Simulation summary

Compound & Space group & Case & Theory & Electronic permittivity, as AMSET was given it \\
\hline
monoclinic Sr$_2$SiS$_4$ & P2$_1$/m, No. 11 & - & perturbation theory (r2SCAN) & 4.4 \\
Ge4Te3Se & R3m & - & perturbation theory (r2SCAN) & 36.1 \\
cubic ScRhTe & F-43m, No. 216 & temperature: 600, bands: hse06, carriers: holes, doping: 19 & perturbation theory (r2SCAN) & 15.1 \\
tetrarooseveltite (bismuth(III) arsenate) & - & - & perturbation theory (r2SCAN) & 5.0 \\
CuZn2InSe4 & I-42m & temperature: 600, bands: hse06, carriers: holes, doping: 19 & perturbation theory (r2SCAN) & 8.1 \\
La2S3 & Pnma & - & perturbation theory (r2SCAN) & 6.9 \\
Ga4GeSb2Se & I-42m & - & perturbation theory (r2SCAN) & 14.4 \\
tetragonal Mg$_5$Te$_4$S & I-4, No. 82 & temperature: 600, bands: hse06, carriers: electrons, doping: 19 & perturbation theory (r2SCAN) & 4.8 \\